Calculations on a C atom (bonded to H, 2 C and Mg; one of 3 alike) of intact adsorbed MgCp2 on clean m-HfO2(-111) (adsorbed at a surface density of 0.76 × 10¹⁴ per cm²) with r2SCAN ΔSCF on r2SCAN+rVV10 geometries (remark: its lab check passed, but had no case like this; partly dissociated, with a bond stretched by over 18%) yield a C 1s binding energy (referenced to the vacuum level of the adsorbate-free surface, calibrated to one measured line) of 289.28 eV.
With hybrid DFT (HSE06), we obtain for the vacancy–H complex (Vac_N–H_i) in β-silicon nitride (nitrogen site having 3 silicon neighbours, mean distance 1.74 Å, excess of spin-up over spin-down worth 1 μB at charge -1 and 0 μB at charge -2, charge -2 relaxed to a metastable form) (remark: one charge is never the lowest (negative U)) a generalised configuration coordinate offset ΔQ between the -1 and -2 charge states of 1.69 amu^½ Å and a maximum atomic displacement between charge states -1 and -2 of 0.17 Å.
Calculations on thermal ALD of Pt on Pt(111) from Pt(MeCp)(CH3)3, then O2, then H2 (doses: 10 Pa for 2 s then 100 Pa for 10 s then 100 Pa for 10 s, with 5 s purges) with a mean-field microkinetic model on RPBE//rev-vdW-DF2 (worse than guessing on published processes) (remark: this model missed its lab check; the model has no sink for the precursor's carbon, so any that stays limits growth; etching; that may be false, as this functional puts deposition too far uphill; etching may be this functional's error) yield a net Pt deposition per ALD cycle at 400 °C of -2.9 atoms/nm².
With r2SCAN on HSE06 geometries, we obtain for Al on Sn's site next to Sb on Sn's site in rutile SnO2 (P42/mnm) (charge +1, spin 1/2, about C1 symmetry, nucleus: Sn with 6 O at 2.06 to 2.09 Å, 3.67 Å from the atom with the most spin) (remark: the isotropic part lacks core polarization) a Fermi contact term of the ¹¹⁹Sn hyperfine interaction of 40.8 MHz and an anisotropic part (A∥ − a)/2 of the ¹¹⁹Sn hyperfine interaction of -0.41 MHz.
With harmonic transition-state theory on rev-vdW-DF2, we obtain for the reaction Ir(MeCp)(cod)* → Ir(cod)* + (MeCp)* on Ir(111) precovered with 5.6 CO per nm² (1.61 nm² cell, cod: 1,5-cyclooctadiene) (remark: this method missed its lab check on clean surfaces' barriers; DFT didn't follow the whole path; may be too fast, as any rise to the separated fragments isn't counted) a log10(k_f/s⁻¹) at 200 °C of -0.6, a log10(k_f/s⁻¹) at 300 °C of 1.7, a log10(k_f/s⁻¹) at 400 °C of 3.3 and a log10 of the reactive sticking probability at 300 °C, assuming no blocking by the layer of -7.8.
Calculations on the reaction Ru(Me-amd)2(CO)2* + O* → Ru(Me-amd)(CO)2* + CH3NC(CH3)(O)NCH3* on Ru(0001) precovered with 7.5 O per nm² (1.59 nm² cell, Me-amd: N,N'-dimethylacetamidinate) with r2SCAN+rVV10//rev-vdW-DF2 (remark: the same calculation in rev-vdW-DF2 missed its lab check on clean surfaces' barriers; the barrier may be far too high, as the path may not begin at the reactant's lowest pose; the barrier may be too low, as DFT didn't follow the whole path; a lower path may have been missed; only an estimate, as no saddle converged) yield a transition-state energy relative to the separately adsorbed reactants of 4.47 eV.
Calculations on a C atom (bonded to 3 H, and to Al of the surface) of intact adsorbed InMe3 on bare amorphous Al2O3 (coverage 0.90 per nm²) with r2SCAN ΔSCF on r2SCAN+rVV10 geometries (remark: its lab check passed, but had no case like this; one small patch, and a learned potential made the glass; partly dissociated, with a bond stretched by over 18%; at best metastable, as a reacted form is lower) yield a C 1s binding energy (referenced to the vacuum level of the adsorbate-free surface, calibrated to one measured line) of 289.29 eV.
Calculations on MgCp2 adsorbed on Si(100)-(2×1), with one F on each dimer atom (intact molecule, surface coverage 0.85 nm^-2) with r2SCAN+rVV10 yield a slab deformation energy of 0.01 eV, an energy cost of distorting the adsorbate from its free geometry to its adsorbed geometry of 0.00 eV, an interaction energy of the strained adsorbate and surface in the distortion/interaction analysis of -0.41 eV and a nonlocal vdW term of the adsorption energy of -0.37 eV.